{"formula": "second transition state in the aqueous cleavage of the Si-Sb bond of SiH2(OH)-SbH2 (a cluster model of antimony-doped silicon) by HF2⁻ with NH4⁺", "case": "3 further explicit waters, etchant at 1 mol/L, its parts already together, associative path; at this point: Si-Sb breaks", "xc": "B3LYP-D4/C-PCM", "Si–Sb distance to the leaving group [Å]": 3.328, "magnitude of the imaginary wavenumber [cm^-1]": 64}